Calculated properties

We ran r2SCAN + spin-orbit coupling on holes in Al2CS (I-42d) and found that its Seebeck coefficient at 900 K and a carrier concentration of 1e+18 cm⁻³ is 799 μV K⁻¹, its Seebeck coefficient at 900 K and a carrier concentration of 1e+19 cm⁻³ is 601 μV K⁻¹, its Seebeck coefficient at 900 K and a carrier concentration of 1e+20 cm⁻³ is 404 μV K⁻¹ and its Seebeck coefficient at 900 K and a carrier concentration of 1e+21 cm⁻³ is 215 μV K⁻¹.
When n-type conduction in Ba₃CaSn₂O₆ (P3̄m1) is calculated with HSE06 + spin-orbit coupling, the Seebeck coefficient at 900 K and a carrier concentration of 1e+18 cm⁻³ is -705 μV K⁻¹, the Seebeck coefficient at 900 K and a carrier concentration of 1e+19 cm⁻³ is -507 μV K⁻¹, the Seebeck coefficient at 900 K and a carrier concentration of 1e+20 cm⁻³ is -315 μV K⁻¹ and the Seebeck coefficient at 900 K and a carrier concentration of 1e+21 cm⁻³ is -153 μV K⁻¹.
We ran r2SCAN + spin-orbit coupling on holes in Zn(HSO4)2 (P21/c) and found that its Seebeck coefficient at 900 K and a carrier concentration of 1e+18 cm⁻³ is 804 μV K⁻¹, its Seebeck coefficient at 900 K and a carrier concentration of 1e+19 cm⁻³ is 606 μV K⁻¹, its Seebeck coefficient at 900 K and a carrier concentration of 1e+20 cm⁻³ is 408 μV K⁻¹ and its Seebeck coefficient at 900 K and a carrier concentration of 1e+21 cm⁻³ is 216 μV K⁻¹.
We ran HSE06 + spin-orbit coupling on holes in K₃YF₆ (P2₁/c) (remark: The holes are so heavy that they may hop rather than move in bands, which the calculation assumes) and found that its Seebeck coefficient at 900 K and a carrier concentration of 1e+18 cm⁻³ is 914 μV K⁻¹, its Seebeck coefficient at 900 K and a carrier concentration of 1e+19 cm⁻³ is 716 μV K⁻¹, its Seebeck coefficient at 900 K and a carrier concentration of 1e+20 cm⁻³ is 517 μV K⁻¹ and its Seebeck coefficient at 900 K and a carrier concentration of 1e+21 cm⁻³ is 320 μV K⁻¹.
We ran r2SCAN + spin-orbit coupling on n-type conduction in Sr₂AgAuO₄ (C2/m) and found that its Seebeck coefficient at 900 K and a carrier concentration of 1e+18 cm⁻³ is -761 μV K⁻¹, its Seebeck coefficient at 900 K and a carrier concentration of 1e+19 cm⁻³ is -563 μV K⁻¹, its Seebeck coefficient at 900 K and a carrier concentration of 1e+20 cm⁻³ is -365 μV K⁻¹ and its Seebeck coefficient at 900 K and a carrier concentration of 1e+21 cm⁻³ is -172 μV K⁻¹.
When n-type conduction in KAuSe₂ (P4/mbm) is calculated with HSE06 + spin-orbit coupling, the Seebeck coefficient at 900 K and a carrier concentration of 1e+18 cm⁻³ is -779 μV K⁻¹, the Seebeck coefficient at 900 K and a carrier concentration of 1e+19 cm⁻³ is -581 μV K⁻¹, the Seebeck coefficient at 900 K and a carrier concentration of 1e+20 cm⁻³ is -383 μV K⁻¹ and the Seebeck coefficient at 900 K and a carrier concentration of 1e+21 cm⁻³ is -188 μV K⁻¹.
We ran HSE06 + spin-orbit coupling on electrons in CdBeS2 (Pmc21) and found that its Seebeck coefficient at 900 K and a carrier concentration of 1e+18 cm⁻³ is -467 μV K⁻¹, its Seebeck coefficient at 900 K and a carrier concentration of 1e+19 cm⁻³ is -273 μV K⁻¹ and its Seebeck coefficient at 900 K and a carrier concentration of 1e+20 cm⁻³ is -110 μV K⁻¹.
When n-type conduction in ZnIn₂SnAs₄ (I4̄2m) is calculated with r2SCAN + spin-orbit coupling (remark: The undoped crystal's own electrons and holes change the coefficient by 10 μV/K or more up to 10¹⁸ per cm³ at 600 K and up to 10¹⁸ at 900 K, and the second set's often at heavier doping and lower temperature too. Those values hang on the gap, and on giving electrons and holes the same relaxation time. r2SCAN usually makes a gap too narrow. HSE06 gives these bands a gap of 0.49 eV), the Seebeck coefficient at 900 K and a carrier concentration of 1e+18 cm⁻³ is -100 μV K⁻¹ and the Seebeck coefficient at 900 K and a carrier concentration of 1e+19 cm⁻³ is -102 μV K⁻¹.
When n-type conduction in K₂GeAs₂ (Ibam) is calculated with HSE06 + spin-orbit coupling, the Seebeck coefficient at 900 K and a carrier concentration of 1e+18 cm⁻³ is -743 μV K⁻¹, the Seebeck coefficient at 900 K and a carrier concentration of 1e+19 cm⁻³ is -545 μV K⁻¹, the Seebeck coefficient at 900 K and a carrier concentration of 1e+20 cm⁻³ is -349 μV K⁻¹ and the Seebeck coefficient at 900 K and a carrier concentration of 1e+21 cm⁻³ is -167 μV K⁻¹.
When holes in Ag₂BeSnS₄ (I4̄2m) is calculated with HSE06 + spin-orbit coupling, the Seebeck coefficient at 900 K and a carrier concentration of 1e+18 cm⁻³ is 757 μV K⁻¹, the Seebeck coefficient at 900 K and a carrier concentration of 1e+19 cm⁻³ is 560 μV K⁻¹, the Seebeck coefficient at 900 K and a carrier concentration of 1e+20 cm⁻³ is 363 μV K⁻¹ and the Seebeck coefficient at 900 K and a carrier concentration of 1e+21 cm⁻³ is 178 μV K⁻¹.
When holes in Ag₂SiS₃ (Cmc2₁) is calculated with r2SCAN + spin-orbit coupling, the Seebeck coefficient at 900 K and a carrier concentration of 1e+18 cm⁻³ is 689 μV K⁻¹, the Seebeck coefficient at 900 K and a carrier concentration of 1e+19 cm⁻³ is 491 μV K⁻¹, the Seebeck coefficient at 900 K and a carrier concentration of 1e+20 cm⁻³ is 295 μV K⁻¹ and the Seebeck coefficient at 900 K and a carrier concentration of 1e+21 cm⁻³ is 128 μV K⁻¹.
We ran r2SCAN + spin-orbit coupling on n-type conduction in LaF₃ (P6₃/mmc) (remark: The electrons are so heavy that they may hop rather than move in bands, which the calculation assumes) and found that its Seebeck coefficient at 900 K and a carrier concentration of 1e+18 cm⁻³ is -968 μV K⁻¹, its Seebeck coefficient at 900 K and a carrier concentration of 1e+19 cm⁻³ is -770 μV K⁻¹, its Seebeck coefficient at 900 K and a carrier concentration of 1e+20 cm⁻³ is -572 μV K⁻¹ and its Seebeck coefficient at 900 K and a carrier concentration of 1e+21 cm⁻³ is -373 μV K⁻¹.
We ran r2SCAN + spin-orbit coupling on n-type conduction in Ba₂TbNbO₆ (I4/m) and found that its Seebeck coefficient at 900 K and a carrier concentration of 1e+18 cm⁻³ is -770 μV K⁻¹, its Seebeck coefficient at 900 K and a carrier concentration of 1e+19 cm⁻³ is -571 μV K⁻¹, its Seebeck coefficient at 900 K and a carrier concentration of 1e+20 cm⁻³ is -373 μV K⁻¹ and its Seebeck coefficient at 900 K and a carrier concentration of 1e+21 cm⁻³ is -179 μV K⁻¹.
When n-type conduction in CaAgP (P6̄2m) is calculated with HSE06 + spin-orbit coupling, the Seebeck coefficient at 900 K and a carrier concentration of 1e+18 cm⁻³ is -65 μV K⁻¹ and the Seebeck coefficient at 900 K and a carrier concentration of 1e+19 cm⁻³ is -140 μV K⁻¹.
When holes in Ag₉GaS₆ (P1) is calculated with r2SCAN + spin-orbit coupling (remark: The undoped crystal's own electrons and holes change the coefficient by 10 μV/K or more up to 10¹⁹ per cm³ at 600 K and up to 10²⁰ at 900 K, and the second set's often at heavier doping and lower temperature too. Those values, of which some even have their sign reversed, hang on the gap, and on giving electrons and holes the same relaxation time. r2SCAN usually makes a gap too narrow. HSE06 gives these bands a gap of 0.89 eV), the Seebeck coefficient at 900 K and a carrier concentration of 1e+18 cm⁻³ is -185 μV K⁻¹, the Seebeck coefficient at 900 K and a carrier concentration of 1e+19 cm⁻³ is -104 μV K⁻¹, the Seebeck coefficient at 900 K and a carrier concentration of 1e+20 cm⁻³ is 310 μV K⁻¹ and the Seebeck coefficient at 900 K and a carrier concentration of 1e+21 cm⁻³ is 173 μV K⁻¹.
When holes in Zn₈Se₇S (F4̄3m) is calculated with r2SCAN + spin-orbit coupling, the Seebeck coefficient at 900 K and a carrier concentration of 1e+18 cm⁻³ is 674 μV K⁻¹, the Seebeck coefficient at 900 K and a carrier concentration of 1e+19 cm⁻³ is 476 μV K⁻¹, the Seebeck coefficient at 900 K and a carrier concentration of 1e+20 cm⁻³ is 284 μV K⁻¹ and the Seebeck coefficient at 900 K and a carrier concentration of 1e+21 cm⁻³ is 124 μV K⁻¹.